First-principles data

ZnTiF6 in Fm-3m, under biaxial strain of -1.5% in the (001) plane
functional: DFT-HSE06
theoretical lowest direct bandgap: 6.575 eV

Mg6SSe2Te3 in Pm, under biaxial strain of +2.4% in the (100) plane
functional: DFT-HSE06
theoretical lowest direct bandgap: 2.861 eV

CuAu-ordered GaAlAs2 in P-4m2, -2.25% biaxial strain in the (100) plane, other dimensions held
functional: DD-r2SCANH
theoretical lowest direct bandgap: 1.944 eV

Pb4SSeTe2 in Pm
functional: DFT-r2SCAN
theoretical lowest direct bandgap: 0.700 eV

TiRuO3 in R-3
functional: HISS
theoretical lowest direct bandgap: 2.569 eV
harmonic mean of the directional hole effective masses: 2.086 m_e

ZrSi2C3 in Imm2, uniaxial [010] strain of +3%
functional: mBJ
theoretical lowest direct bandgap: 1.030 eV

cubic ZnTe, [001], [110] shear strain component = +4.5%
functional: mBJ
theoretical lowest direct bandgap: 2.288 eV
expt.: unstrained ZnTe (F-43m): band gap 2.3 eV (bulk)

KLu2NbO6 in R3
functional: DFT-PBEsol
theoretical lowest direct bandgap: 3.603 eV

Ag3Mg2BiO6 in C2/m, at the lattice parameters of Na3Mg2BiO6
functional: HISS+SOC
remark: doubtful
theoretical lowest direct bandgap: 2.274 eV

CsRb3K2Tl2Te4 in Pm
functional: DFT-PBEsol
theoretical lowest direct bandgap: 1.724 eV

Al7P3As4 in R3m
functional: DFT-HSE06
theoretical lowest direct bandgap: 2.868 eV
harmonic mean of the directional hole effective masses: 0.380 m_e

GaAl5SbAs5 in P3m1, under biaxial strain of -4.5% in the (0001) plane
functional: DFT-HSE06
theoretical lowest direct bandgap: 0.978 eV
strain-induced change in total energy: 53.11 meV/atom
mean biaxial stress (tension positive): -8.406 GPa

2H delafossite AgAlO2, under biaxial strain of -0.75% in the (11-20) plane
functional: DFT-HSE06
theoretical lowest direct bandgap: 4.203 eV

Sc2GaAlN4 in P3m1
functional: DFT-HSE06
theoretical lowest direct bandgap: 3.966 eV

HfTiSn2C4 in P3m1
functional: DFT-PBEsol
theoretical lowest direct bandgap: 1.162 eV

Al5P2AsBi2 in C2
functional: DFT (LDA)
theoretical lowest direct bandgap: 1.277 eV